According to HSE06 on r²SCAN geometries, a Ga atom (bonded to 4 O; 3.32 Å from the defect) at interstitial H (charge +1; as a hydroxyl; nearest metals Ga at 2.5 Å, In at 2.7 Å, In at 2.7 Å, In at 2.8 Å and Zn at 3.1 Å) in low-density non-crystalline InGaZnO<sub>4</sub> (mass density 5.53 g/cm³) (remark: such values missed their lab check; a learned potential made the glass; the sign means little, as η is near 1) has a ⁷¹Ga C_Q of 17.0 MHz.